non-crystalline InGaZnO4 formed by cooling at 270 kelvin per picosecond, O atom (neighbours Ga at 1.84 Å (which has 4 O), Ga at 1.91 Å (5 O), Zn at 2.02 Å (5 O)), defect-free, quenched sample 5, 1 eV broadening, energy scale calibrated to ZnO's measured peak
functional: LAK with a full core hole on r²SCAN geometries
remark: not checked against measurements; a learned potential made the glass
σ_peak (O K-edge absorption, 1st of 3 peaks): 0.99 Mb
O K-edge XANES peak height (absolute cross section, 2nd of 3 peaks): 0.73 Mb
O K-edge absorption cross section at the 3rd of 3 peaks: 0.54 Mb